{"compound": "hydroxylated monoclinic HfO2(-111) surface (2.3 terminal OH/nm², 2.3 bridging OH/nm²)", "system": "surface Hf atom (bonded to 7 O; 1.8 Å below the adsorbate-free surface's top heavy atom) beside intact adsorbed Hf(OMe)4, coverage 0.76 × 10¹⁴ cm⁻²", "method": "PBEsol ΔSCF on r2SCAN+rVV10 geometries", "remark": "its lab check passed, but had no case like this; a bond of the surface opens; less sure for a transition metal in a compound", "Hf 4f7/2 relative binding energy (substrate line set to zero) [eV]": 0.01}
{"compound": "amorphous Al2O3 with 7.2 OH per nm²", "system": "reaction O-H* + SiPh(OMe)3 → O-SiPh(OMe)2* + MeOH (SiPh(OMe)3 = trimethoxy(phenyl)silane), 2.22 nm² cell", "method": "r2SCAN+rVV10", "remark": "not checked against measurements; one patch of a glass that a learned potential made; the slab has a lower form", "reaction energy to the adsorbed products, relative to the separated reactants [eV]": -1.60, "net reaction energy with reactants and products at infinite separation [eV]": -0.79, "energy of desorption of the volatile product [eV]": 0.82}